DFT results

| Formula | Space group | System | Functional | Result |
|---|---|---|---|---|
| monoclinic Au3InO6 | C2/m, no. 12 | - | strained cells' levels (r2SCAN, without spin-orbit coupling) | deformation potential constant E_1 for electrons 4.8 eV |
| orthorhombic ErNiZnSi2 (131) surface | Cmmm, no. 65 | nonmagnetic calculation | DFT (r2SCAN) | surface formation energy 1.26 J/m² |
| CCTO (calcium copper titanium oxide) | - | - | Meep, on r2SCAN+U with the gap of HSE06 | 193 nm extinction ratio as a wire-grid polarizer 25.3 dB; transmission of the wire grid at 193 nm 28 % |
| BaV4O9 | P4/n | - | r2SCAN+U | bulk modulus K 51 GPa |